monoclinic Sr3Ga3Al2 (P2_1/m, No. 11), neutral missing gallium atom (9-fold site), 32-site supercell by r2SCAN → largest host-atom relaxation distance 0.234 angstrom
double perovskite Ba2LuSbO6, neutral helium in an interstitial position, 40-site supercell by r2SCAN → largest host-atom relaxation distance 0.192 angstrom